DFT results

When a ScPt contact on ZnO (0001) is calculated with r²SCAN with HSE06 band edges (remark: this method failed its lab check), the Ec − EF at the interface is -0.95 eV and the EF − Ev at the interface is 3.45 eV. We ran r²SCAN+rVV10 with HSE06 band edges on rutile IrO2 (100) deposited on cubic InAs (110) (remark: this method failed a lab check: a barrier's change between two metals on one substrate) and found that its Ec − EF at the interface is -0.20 eV and its EF − Ev at the interface is 0.49 eV. We ran r²SCAN+rVV10 with HSE06 band edges on hexagonal MnAs (10-11) deposited on cubic BeS (110) (remark: this method failed a lab check: a barrier's change between two metals on one substrate) and found that its Ec − EF at the interface is 1.38 eV and its EF − Ev at the interface is 2.70 eV. When 1L-phosphorene on a Ti (0001) electrode is calculated with r²SCAN+rVV10 with HSE06 band edges (remark: the sheet didn't stay whole; this method failed a lab check: a barrier's change between two contacts, against spectra), the Ec − EF at the interface is 0.82 eV and the EF − Ev at the interface is 0.698 eV. We ran r²SCAN with HSE06 band edges on Rh2Si on Si(001), with segregated C (remark: this method failed its lab check) and found that its Ec − EF at the interface is 0.67 eV and its EF − Ev at the interface is 0.44 eV. We ran r²SCAN+rVV10 with HSE06 band edges on the Re (0001)–PbWO4 (101) (scheelite structure) interface and found that its Ec − EF at the interface is 1.63 eV. We ran r²SCAN+rVV10 with HSE06 band edges on hexagonal Ti (0001) deposited on rhombohedral InSe (0001) (remark: this method failed a lab check: a barrier's change between two metals on one substrate) and found that its Ec − EF at the interface is 0.82 eV and its EF − Ev at the interface is 0.30 eV. We ran r²SCAN with hybrid band edges on amorphous Tb0.8B0.2O1.5 on 4H-SiC (remark: a learned potential made the glass; this method failed a lab check: barrier for electrons; 4f levels left out) and found that its CBM of Tb0.8B0.2O1.5 relative to 4H-SiC is 0.431 eV. When a Ti2Ga contact on GaN (000-1) is calculated with r²SCAN with HSE06 band edges (remark: this method failed its lab check), the Ec − EF at the interface is 1.05 eV and the EF − Ev at the interface is 2.11 eV. We ran r²SCAN with HSE06 band edges on Y5Si3 on Si(001), with segregated Sn (remark: this method failed its lab check) and found that its Ec − EF at the interface is 0.18 eV and its EF − Ev at the interface is 0.94 eV. We ran r²SCAN+rVV10 with HSE06 band edges on the Sn (100)–Ca-terminated CaZrO3 (010) (orthorhombic perovskite structure) interface and found that its Ec − EF at the interface is 1.63 eV. We ran r²SCAN+rVV10 with HSE06 band edges on orthorhombic PtGe (101) deposited on rhombohedral AlF3 (01-12) (remark: this method failed a lab check: a barrier's change between two metals on one substrate) and found that its Ec − EF at the interface is 2.23 eV and its EF − Ev at the interface is 8.52 eV. We ran r²SCAN with HSE06 band edges on a TiAl contact on Si (111) (remark: this method failed its lab check) and found that its Ec − EF at the interface is 0.62 eV and its EF − Ev at the interface is 0.50 eV. When Ni2Si on Si(001), with segregated Pd is calculated with r²SCAN with HSE06 band edges (remark: this method failed its lab check), the Ec − EF at the interface is 0.58 eV and the EF − Ev at the interface is 0.54 eV. When P63/mcm Zr5Si3(10-10) on Fm-3m MgSe(100) is calculated with r²SCAN+rVV10 with HSE06 band edges (remark: this method failed a lab check: a barrier's change between two metals on one substrate), the Ec − EF at the interface is 0.01 eV and the EF − Ev at the interface is 2.53 eV. We ran r²SCAN+rVV10 with HSE06 band edges on trigonal Ta2C (0001) deposited on half-Heusler ThNiSn (110) (remark: this method failed a lab check: a barrier's change between two metals on one substrate) and found that its Ec − EF at the interface is -0.07 eV and its EF − Ev at the interface is 0.30 eV.